Cu4HfZrSe6 (space group Pm, monoclinic) was studied in DFT (LDA) (remark: doubtful: it includes the strain energy of another functional's geometry), where its Cu2HfSe3–Cu2ZrSe3 mixing energy (P21/m endmembers as reference) equals 0.116 meV per atom.